DFT results

[r2SCAN] TiRuRhAl (No. 216): bulk modulus = 227 GPa
[r²SCAN+U] Cs2AgNiO4 (Amm2): bulk modulus = 32 GPa